First-principles data

r2SCAN+rVV10 gives a neutral magnesium vacancy (VMg) in MgCd2Se2S (Cmc21) (magnesium-rich environment) a defect formation energy of 5.48 eV.

r2SCAN meta-GGA predicts that the Ba6Ge5N2(001) surface (Pmmn) (2 Ba termination above BaGe2) has a work function of 2.73 eV.